compound; space group; case; method; mean nearest-neighbor separation [angstrom]; film thickness measured between the outermost atomic centers [angstrom]; shortest interatomic distance d_min [angstrom]
(110)-oriented tetragonal CsTlClI surface; P4mm, no. 99; thickness t = 10.3 Å; r²SCAN; 3.184; 6.965; 2.861